At the r2SCAN meta-GGA level, cubic CaH6OsSr [#216] shows a calculated minimum vertical band gap of 2.925 eV.
According to r2SCAN meta-GGA, MnPd2 [C2/m] has a formation energy of -0.44 eV atom⁻¹.
According to DFT (PBEsol), trigonal Co8MoNb2Ta [#156] has a formation energy of -0.17 eV atom⁻¹.
According to HISS+SOC, orthorhombic Hg4SeSnTe4 [#44] has a calculated minimum vertical band gap of 1.210 eV and a mh* (harmonic average over directions) of 1.327 mₑ.
At the EAM (force field) level, Ag5PdAl9 [R3] shows a V/N of 19.0 Å³ per atom.
At the LDA (VWN) level, Mo2GaC MAX phase [P63/mmc] (-2.4% uniaxial strain along [0001], other dimensions held) shows a density of electronic states g(E) within roughly 0.2 eV on either side of the Fermi level of 0.558 states/eV per atom.
At the r2SCAN+rVV10 level, orthorhombic CoLaPt3Rh [#74] (remark: not the ground state) shows a formation energy of -0.60 eV atom⁻¹.
At the r2SCAN meta-GGA level, MgAu8 [I4/mmm] shows a V/N of 17.4 Å³ per atom.
According to r2SCAN meta-GGA, B2 cobalt monosilicide (+1.6% uniaxial strain along [001], other dimensions held) has a net magnetization of 0.46 μB/atom.
At the r2SCAN meta-GGA level, Sr4Hg3Ga [Pmm2] shows an elastic-constant Debye temperature TD of 124.8 K.
According to DFT (PBEsol), tetragonal Pt6SbZn [#123] (-2.4% biaxial strain in the (001) plane) has a density of electronic states g(E) within roughly 0.2 eV on either side of the Fermi level of 0.513 states/eV per atom, an E_strain of 16.98 meV/atom and a mean in-plane stress σ∥ (positive = tensile) of -7.769 GPa.
At the r2SCAN meta-GGA level, orthorhombic P5Sc4Ta [#71] shows a V/N of 18.0 Å³ per atom.
At the evGW0@r2SCAN level, tetragonal ordered Sr0.5Ca0.5SnO3 [#123] shows a calculated minimum vertical band gap of 4.057 eV.
At the PET-MAD-S 1.6+D3(BJ) (machine-learned potential) level, orthorhombic Cl4Li2Mg [#65] shows a lowest Γ-point phonon frequency excluding acoustic modes (imaginary reported as negative) of 116.8 cm^-1.
According to HSE06 hybrid DFT, orthorhombic HgPb2Te3 [#71] has a calculated energy gap of 0.00 eV.
At the r2SCAN meta-GGA level, monoclinic Cu2Ga2S5Zn [#8] (+2.4% biaxial strain in the (010) plane) shows a mh* (harmonic average over directions) of 0.829 mₑ and a mean in-plane stress σ∥ (positive = tensile) of 3.643 GPa.